{"formula": "Ni8In3AuZn4", "sg": "No. 71", "xc": "PET-OMat-S (machine-learned potential)", "remark": "doubtful: the cell and its end members may not have kept one structure", "Ni2AuZn–Ni2InZn mixing energy (I4/mmm endmembers as reference) [meV/atom]": -4.302}